Calculated properties

When MoO2Cl2 adsorbed on a full inhibitor layer of pinacolborane (bound by HBpin + H* → BC6H12O2* + H2; 2.7 per nm²) on amorphous Al2O3 with 7.2 OH per nm² (1.11 nm² cell) is calculated with rev-vdW-DF2//r²SCAN+rVV10 (remark: not checked against measurements; one patch of a glass that a learned potential made; the slab has a lower form), the molecular adsorption energy (negative if bound) is -0.50 eV.
When bis(tert-butylimido)bis(dimethylamido)molybdenum adsorbed on clean Co(0001) surface (1.47 nm² of surface per supercell) is calculated with r²SCAN+rVV10, the molecular adsorption energy (negative if bound) is -2.84 eV.
When octylphosphonic acid adsorbed on amorphous HfO2 with 6.7×10¹⁴ OH/cm² (2.39 nm² of surface per supercell) is calculated with r²SCAN+rVV10 (remark: not checked against measurements; one patch of a glass that a learned potential made), the molecular adsorption energy (negative if bound) is -2.39 eV.
When Si(NCO)4 adsorbed on a full inhibitor layer of (dimethylamino)trimethylsilane (bound by SiMe3(NMe2) + H* → SiC3H9* + C2H7N; 0.7 per nm²) on methylated amorphous SiO2 with 2.8 Si-CH3/nm² and 1.4 OH/nm² (model of SiOCH) (1.45 nm² of surface per supercell) is calculated with rev-vdW-DF2//r²SCAN+rVV10 (remark: not checked against measurements; one patch of a glass that a learned potential made; the slab may have a lower form), the molecular adsorption energy (negative if bound) is -0.65 eV.
We ran r²SCAN+rVV10 on Mo(CO)6 adsorbed on a full inhibitor layer of HCOOH (bound by HCOOH → CHO2* + ½ H2; 5.6 per nm²) on clean TiN(100) (1.78 nm² of surface per supercell) (remark: not checked against measurements; its electronic state is in doubt) and found that its molecular adsorption energy (negative if bound) is -0.36 eV.
When H2 adsorbed on a full inhibitor layer of 3-hexyne (bound by hexyne + H* → C6H11*; 2.8 per nm²) on wurtzite CoO(0001) with 5.7 bridging OH per nm² (a model of native cobalt oxide) (1.40 nm² of surface per supercell) is calculated with HSE06-D3(BJ)//r²SCAN+rVV10 (remark: r2SCAN+rVV10 missed its lab check on layers' densities and losses), the molecular adsorption energy (negative if bound) is -0.06 eV.
When trimethylaluminium adsorbed on a full inhibitor layer of butanethiol (bound by BuSH → C4H9S* + ½ H2; 6.1 per nm²) on bare W(110) (1.48 nm² cell) is calculated with optB88-vdW//r²SCAN+rVV10 (remark: not checked against measurements), the molecular adsorption energy (negative if bound) is -0.42 eV.
When HfCl4 adsorbed on a full inhibitor layer of 1-hexene (bound by BuCHCH2 → C6H11* + ½ H2; 2.7 per nm²), less one molecule per cell, on clean Cu(111) surface (1.48 nm² of surface per supercell) is calculated with rev-vdW-DF2//r²SCAN+rVV10 (remark: not checked against measurements; the inhibitors move aside, over an unknown barrier), the molecular adsorption energy (negative if bound) is -1.17 eV.
When tetrakis(dimethylamido)hafnium adsorbed on a full inhibitor layer of butylphosphonic acid (bound by BuPO3H2 + OH* → PC4H10O3* + H2O; 3.4 per nm²), less one molecule per cell, on amorphous MoO3 with 4.1 OH/nm² (model of the native oxide on Mo) (1.46 nm² of surface per supercell) is calculated with HSE06-D3(BJ)//r²SCAN+rVV10 (remark: not checked against measurements; its electronic state is in doubt; may be too low, as electrons probably enter the slab's coarsely sampled conduction band; one patch of a glass that a learned potential made; the reference layer relaxed to a lower form), the molecular adsorption energy (negative if bound) is -1.60 eV.
When RuO4 adsorbed on a full inhibitor layer of butanoic acid (bound by nPrCOOH → C4H7O2* + ½ H2; 6.3 per nm²), less one molecule per cell, on bare Ru(0001) (1.57 nm² cell) is calculated with rev-vdW-DF2//r²SCAN+rVV10 (remark: not checked against measurements; it binds more strongly between the inhibitors; the adsorbed precursor is ionized, so this holds only at about one per cell), the molecular adsorption energy (negative if bound) is -0.80 eV.
We ran r²SCAN+rVV10 on MoO2Cl2 adsorbed on a full inhibitor layer of aniline (bound by aniline → C6H6N* + ½ H2; 3.9 per nm²), less one molecule per cell, on bare cubic-phase TaN(100) with a distortion (1.54 nm² of surface per supercell) (remark: not checked against measurements; its electronic state is in doubt; the ideal slab's distortion is peculiar to this cell) and found that its molecular adsorption energy (negative if bound) is -6.05 eV.
When H2 adsorbed on a full inhibitor layer of pyridine (bound by pyridine → C5H4N* + ½ H2; 4.6 per nm²) on clean Mo(110) surface (1.54 nm² of surface per supercell) is calculated with RPBE//r²SCAN+rVV10 (remark: r2SCAN+rVV10 missed its lab check on layers' densities and losses), the molecular adsorption energy (negative if bound) is 0.06 eV.